## Sc₂CF₂ (P3̄m1, #164), Mg-on-Sc substitution, in the growth limit that most favours this defect
r2SCAN+rVV10 with HSE06 band edges results
remark: further charges may be stable
formation energy at the VBM for charge state -1: 2.63 eV

## tetradymite-type Bi₂TeSe₂, Te self-interstitial, in the growth limit that most favours this defect
r2SCAN+rVV10 with HSE06 band edges results
remark: further charges may be stable
formation energy at the VBM for charge state -2: 4.18 eV

## CdZn₄O₅ (I4̄m2, #119), O vacancy, Wyckoff 4f, x = 0, y = 0.5, z = 0.06, most favourable chemical potentials for this defect
r2SCAN with HSE06 band edges results
remark: further charges may be stable
formation energy at the VBM for charge state +2: -1.63 eV
formation energy at the VBM for charge state 0: 0.45 eV

## MgZnTe₂ (P4̄m2, #115), Te-on-Zn antisite, in the growth limit that most favours this defect
r2SCAN+rVV10 with HSE06 band edges results
remark: further charges may be stable
formation energy at the VBM for charge state +2: 0.72 eV
formation energy at the VBM for charge state +1: 0.96 eV
formation energy at the VBM for charge state 0: 1.62 eV
formation energy at the VBM for charge state -1: 3.18 eV
formation energy at the VBM for charge state -2: 4.73 eV

## Ag₂Ti₄O₉ (C2/m, #12), C-on-O substitution, 4i site at (0.48, 0, 0.14), in equilibrium with the host's decomposition products
r2SCAN with HSE06 band edges results
formation energy at the VBM for charge state +4: 4.39 eV
formation energy at the VBM for charge state +3: 5.87 eV
formation energy at the VBM for charge state +2: 7.10 eV
formation energy at the VBM for charge state +1: 9.27 eV
formation energy at the VBM for charge state -1: 12.01 eV
formation energy at the VBM for charge state -2: 14.05 eV

## hexagonal Rb₃Sb, Te-on-Sb substitution, in the growth limit that most favours this defect
r2SCAN+rVV10 with HSE06 band edges results
formation energy at the VBM for charge state +1: -0.50 eV
formation energy at the VBM for charge state 0: 0.13 eV

## NaBa₃TaO₆ (R3̄c, #167), Na vacancy, in the growth limit that most favours this defect
r2SCAN with HSE06 band edges results
remark: further charges may be stable
formation energy at the VBM for charge state +1: 0.91 eV
formation energy at the VBM for charge state 0: 1.32 eV
formation energy at the VBM for charge state -1: 2.25 eV

## Y₄Zr₃O₁₂ (P1̄, #2), Co-on-Zr substitution, 1a site (0, 0, 0), most favorable growth conditions for the defect
r2SCAN with HSE06 band edges results
remark: further charges may be stable
formation energy at the VBM for charge state -3: 12.47 eV